DFT results

Calculations on Ti₂Ta₂Nb₂C₃ in C2/m (-0.75% biaxial strain parallel to (001)) with PBEsol yield a calculated band gap of 0.0 eV.
With r2SCAN, we obtain for Ba₃SrTaNbO₉ in P3m1 a volume of 16 Å³ per atom.
With PET-OMat-S (machine-learned potential), we obtain for Cu₅NiSn₂ in R3m a lowest optical phonon at the zone centre (negative if imaginary) of 40.92 cm⁻¹.
Calculations on Cs2YScSe4 in P-3m1 with vdW-DF3-opt2 yield an electron effective mass of 0.61 electron masses.
With LDA, we obtain for MnCoCdSi in P4mm a density of states within about 0.2 eV of the Fermi level of 0.394 states/eV per atom, a mean Fermi velocity of 4.110 10⁵ m/s, a spin polarisation near the Fermi level of 3.79 % and a largest spin moment on one atom of 2.265 μB.
Calculations on Y₂RuZnC in P4/mmm (-1% biaxial strain parallel to (100)) with PET-OMat-S (machine-learned potential) yield an energy relative to the unstrained cell of 3.803 meV/atom and a mean in-plane stress, positive in tension of -3.273 GPa.
With PET-MAD-S 1.6 (machine-learned potential), we obtain for ordered ZrS₀.₂Se₁.₆Te₀.₂ in P3m1 (remark: doubtful: it includes the strain energy of another functional's geometry) a formation energy of -1.5 eV per atom.
Calculations on BeZnSeTe in Pmm2 (biaxially strained by -3% in the (010) plane, cell otherwise fixed) with r2SCAN (remark: without LO-TO splitting) yield a highest zone-center phonon of 512 cm⁻¹.
Experiment gives NpSb (NaCl type, Fm-3m) an ordered moment of 2.5 μB (for Np). With rVV10, we obtain for NpSb in P4/mmm a density of states within about 0.2 eV of the Fermi level of 2.817 states/eV per atom, a mean Fermi velocity of 1.266 10⁵ m/s, a spin polarisation near the Fermi level of 87.94 % and a largest spin moment on one atom of 4.051 μB.
With PBEsol, we obtain for CuB2SiO6 in R-3 a density of states within about 0.2 eV of the Fermi level of 0.487 states/eV per atom, a spin polarisation near the Fermi level of -100 % and a largest spin moment on one atom of 0.662 μB.
With LDA, we obtain for CdO in Fm-3m (-4.5% uniaxial strain along [001]) a density of states within about 0.2 eV of the Fermi level of 0.122 states/eV per atom, an energy relative to the unstrained cell of 17.43 meV/atom and a uniaxial stress, positive in tension of -10.48 GPa.
Calculations on Mo₈Co in I4/mmm with PBEsol+DMFT yield a largest lasting moment of a d shell in the paramagnet of 1.209 μB and a largest instantaneous moment of a d shell of 1.762 μB.